Compound	Case	Functional	Remark	Si 2p3/2 BE (vs. E_vac of the adsorbate-free surface, one-point calibration to experiment) [eV]	Si 2p3/2 BE shift from the substrate signal [eV]
bare Si(111), with adatoms and rest atoms (2×2)	surface Si atom (bonded to 3 Si, and to Hf of the adsorbate; 1.1 Å below the adsorbate-free surface's top heavy atom) beside reacted HfCl4 (split into Cl3Hf (on Si) and Cl (on Si)), surface concentration Γ = 0.65 nm⁻²	PBEsol ΔSCF on r2SCAN+rVV10 geometries	its lab check passed, but had no case like this; the real surface's full reconstruction is left out; other products may be lower	104.05	-0.18